DFT results

Within HSE06-D3(BJ)//r2SCAN+rVV10, the etch step (*O)SiF3 + ClF3(g) → *OClF2 + SiF4(g) (ClF3 breaking the last Si-O back bond; once the site has reacted with 2 HF) on OH-terminated SiO2(101) (α-cristobalite, single silanols, 4.9 OH nm⁻²) (1.63 nm² cell) (remark: not checked against measurements; a better way to the gas may need less) is found to have a desorption energy of the gas-phase product of 0.21 eV.